We ran r2SCAN with independent particles and G0W0's gap, at 589 nm on tetragonal Mg4Te3Se (space group P-4m2) (gap: G0W0, wavelength: 589, thickness: 10000) and found that its refractive index at 589 nm, if that lies below the direct gap is 2.20 and its birefringence at 589 nm, if that lies below the direct gap is 0.011.
When CuHg2GaS4 (space group I-4) (temperature: 300) is calculated with Boltzmann equation in PET-MAD, on a structure that the potential relaxed and DFT didn't, the mean lattice thermal conductivity at 300 K by the Boltzmann equation in a learned potential is 0.71 W/(m K), the lattice thermal conductivity in its best direction at 300 K by the Boltzmann equation in a learned potential is 0.73 W/(m K), the lattice thermal conductivity in its worst direction at 300 K by the Boltzmann equation in a learned potential is 0.66 W/(m K), the ratio of the best direction's lattice thermal conductivity to the worst's at 300 K by the Boltzmann equation in a learned potential is 1.11, the mean lattice thermal conductivity with one isotope of each element at 300 K by the Boltzmann equation in a learned potential is 0.71 W/(m K) and the mean width of the phonons, as a share of their frequency, at 300 K by the Boltzmann equation in a learned potential is 5.35 %.
When orthorhombic Ba2BiInSe5 (space group Cmc21) is calculated with HSE06, the least vertical distance from the electrons' band to the next, near its edge, in HSE06, up to 5 eV is 0.02 eV.
We ran r²SCAN on triclinic Sc4Al4O11 (space group P1) and found that its shear modulus is 121 GPa and its Young's modulus is 304 GPa.